DFT results

PBEsol gives L12 Pt3In [Pm-3m] (+2.4% uniaxial strain along [001]) a lowest optical phonon at the zone centre (negative if imaginary) of 97.41 cm⁻¹. r2SCAN gives Ni3N [P-6m2, hexagonal] a lowest optical phonon at the zone centre (negative if imaginary) of 106.6 cm⁻¹.